crystal & symmetry & system & functional & result \\
\hline
Ba1 F6 Mg1 & C2/m, monoclinic & - & r2SCAN and HSE06 & electronic permittivity 2.68; ionic permittivity 5.17; refractive index 1.64; birefringence 0.580; reflectance below the gap 0.058; electronic polarisability 10.0 Å³ per formula unit \\
Be1 P4 Si2 Zn1 & I$\bar{4}$, tetragonal & temperature: 300 K & r2SCAN meta-GGA & lattice thermal conductivity within one 100 nm grain (a) 12 W/(m K); lattice thermal conductivity within one 100 nm grain (b) 12 W/(m K); lattice thermal conductivity within one 100 nm grain (c) 9.4 W/(m K) \\